Calculated properties

| Compound | Space group | System | Theory | Remark | Result |
|---|---|---|---|---|---|
| argutite (germanium dioxide) | - | Ge-vacancy-assisted migration of Ge-site Ti, path: the lowest for long-range travel along one line, charge -4 | DFT-r2SCAN | a rival form or path lies close; not checked against measurements | migration energy E_m at ΔV/V_0 = -1.5% (hydrostatic) 3.597 eV; migration energy E_m at ΔV/V_0 = +1.5% (hydrostatic) 3.473 eV; E_m at -2% biaxial (001) in-plane strain 3.567 eV; E_m at +2% biaxial (001) in-plane strain 3.399 eV; activation energy for migration in the most favorable orientation, uniaxially stressed along [100] to -1% strain 3.433 eV; activation energy for migration in the most favorable orientation, uniaxially stressed along [100] to +1% strain 3.418 eV |
| Si (silicon) | - | He hopping between interstitial positions, path: the lowest for long-range travel, charge 0 | DFT-r2SCAN | this method missed its lab check | migration energy E_m at ΔV/V_0 = -1.5% (hydrostatic) 0.771 eV; migration energy E_m at ΔV/V_0 = +1.5% (hydrostatic) 0.737 eV; E_m at -2% biaxial (001) in-plane strain, most favourable orientation 0.778 eV; E_m at +2% biaxial (001) in-plane strain, most favourable orientation 0.720 eV; activation energy for migration in the most favorable orientation, uniaxially stressed along [110] to -1% strain 0.737 eV; activation energy for migration in the most favorable orientation, uniaxially stressed along [110] to +1% strain 0.725 eV |
| InGaZnO4 | P2/m | Cr migration by the interstitial mechanism, with its cations ordered, path: the lowest for long-range travel along one line, charge +3 | DFT-r2SCAN | depends on the cell's size; a rival form or path lies close; the supercell may bias an open shell's anisotropy; not checked against measurements | migration energy E_m at ΔV/V_0 = -1.5% (hydrostatic) 1.262 eV; migration energy E_m at ΔV/V_0 = +1.5% (hydrostatic) 1.312 eV; E_m at -2% biaxial (001) in-plane strain 1.707 eV; E_m at +2% biaxial (001) in-plane strain 0.924 eV; migration energy at -1% strain under uniaxial stress along [100] 1.391 eV; migration energy at +1% strain under uniaxial stress along [100] 1.185 eV |
| alpha-quartz SiO2 | P3221 | S migration by the interstitial mechanism, path: the lowest for long-range travel along one line, charge 0 | DFT-r2SCAN | a rival form or path lies close; not checked against measurements | migration energy E_m at ΔV/V_0 = -1.5% (hydrostatic) 0.905 eV; migration energy E_m at ΔV/V_0 = +1.5% (hydrostatic) 0.953 eV; E_m at -2% biaxial (001) in-plane strain 0.934 eV; E_m at +2% biaxial (001) in-plane strain 0.933 eV; activation energy for migration in the most favorable orientation, uniaxially stressed along [100] to -1% strain 0.900 eV; activation energy for migration in the most favorable orientation, uniaxially stressed along [100] to +1% strain 0.926 eV |